DFT results

Within optB88-vdW, Rh2CuAl2 (space group P3m1) is found to have a N(E) within ~0.2 eV of E_F of 0.374 states/eV per atom.
Within HISS, FePd₂Cu intermetallic (space group P4/mmm, #123) (-1.5% uniaxial strain along [001]) (remark: doubtful: it relaxed to a cell whose proportions differ from the given one's by over 8%) is found to have a N(E) within ~0.2 eV of E_F of 0.206 states/eV per atom, an electron spin polarization in an energy window around E_F of -15.01 %, a largest on-site spin moment of 3.636 μ_B and a longitudinal stress in uniaxial tension (+) or compression (−) of 2.544 GPa.
Within vdW-DF2, Ti₅Pd₃ intermetallic (space group P4/mmm, #123) is found to have a N(E) within ~0.2 eV of E_F of 0.939 states/eV per atom.
Within DFT (PBEsol), LuNiGa intermetallic (space group P-6m2, #187) is found to have a N(E) within ~0.2 eV of E_F of 0.714 states/eV per atom and an average band velocity magnitude at E_F of 4.531 10⁵ m/s.